Simulation summary

Si2GeC (P-4m2), -1.6% uniaxial strain along [110] by GFN1-xTB (tight binding) => volume 16 Å³ per atom